In0.125Al0.6875Ga0.1875N/GaN on ZnO(10−10) was studied in HSE06 + SOC (remark: the electron barrier from the first layer into the second missed its lab check), where its calculated band gap E$_{g}$ of In$_{0.125}$Al$_{0.6875}$Ga$_{0.1875}$N equals 3.706 eV.

In0.375Al0.5Ga0.125N/GaN on GaN(10−10) was studied in HSE06 + SOC (remark: the electron barrier from the first layer into the second missed its lab check), where its calculated band gap E$_{g}$ of In$_{0.375}$Al$_{0.5}$Ga$_{0.125}$N equals 2.808 eV.

Within HSE06 + SOC, the Ga$_{0.75}$In$_{0.25}$Sb/In$_{0.75}$Al$_{0.25}$As$_{0.6875}$Sb$_{0.3125}$ heterojunction on a (110) InP$_{0.75}$Sb$_{0.25}$ substrate is found to have a calculated band gap E$_{g}$ of Ga0.75In0.25Sb of 0.429 eV.

Within HSE06 + SOC, the In$_{0.375}$Ga$_{0.625}$P$_{0.3125}$Sb$_{0.6875}$/Cd$_{0.5}$Mg$_{0.5}$Se$_{0.6875}$Te$_{0.3125}$ heterojunction on a (110) InAs substrate (remark: the hole barrier from the first layer into the second missed its lab check) is found to have a calculated band gap E$_{g}$ of In$_{0.375}$Ga$_{0.625}$P$_{0.3125}$Sb$_{0.6875}$ of 0.522 eV.

the Al$_{0.8125}$In$_{0.1875}$N/Ga$_{0.5}$Al$_{0.5}$N heterojunction on a (0001) GaN substrate was studied in HSE06 + SOC (remark: the electron barrier from the first layer into the second missed its lab check), where its calculated band gap E$_{g}$ of Al0.8125In0.1875N equals 3.908 eV.